First-principles data

hybrid DFT (HSE06) predicts that FeGePdRh (F-43m, no. 216) has a formation energy of -0.46 eV/atom.
TM predicts that C₂GeSi₂ (R-3m, no. 166) (remark: doubtful: it includes the strain energy of another functional's geometry) has a formation energy of 0.83 eV/atom.
r2SCAN+rVV10+SOC predicts that Br₆Na₂SnSr (R3, no. 146) has a formation energy of -1.84 eV/atom.
N12 predicts that BaGa₂GeMn (P4/mmm, no. 123) has a formation energy of -0.43 eV/atom.